formula & symmetry & case & method & exfoliation energy per unit area (HSE06+TS-vdW) [meV/Å^2] \\
\hline
Hf2Te11 & C2/m & scheme: MBD-FI, parts: layers & HSE06+TS (on r²SCAN+D4's structures) & 16.4 \\
rhombohedral Sb$_{2}$Te$_{3}$ & R$\bar{3}$m & scheme: MBD-FI, parts: layers & HSE06+TS (on r²SCAN+D4's structures) & 16.9 \\
boehmite (AlHO$_{2}$) & Cmc2$_{1}$ & scheme: MBD-FI, parts: layers & HSE06+TS (on r²SCAN+rVV10's structures) & 81.3 \\
indium telluride InTe$_{3}$ & P$\bar{3}$m1 & scheme: MBD-FI, parts: layers & HSE06+TS (on r²SCAN+rVV10's structures) & 17.9 \\